Computed values

With vdW-DF-cx, we obtain for MgZnO2 (space group R-3m) a calculated widest DOS gap near the Fermi level EF of 2.504 eV and a calculated energy separation between the highest filled and lowest empty states of 2.504 eV. In the lab, Mg0.5Zn0.5O (alloy) shows a band gap of 4.5 eV (film).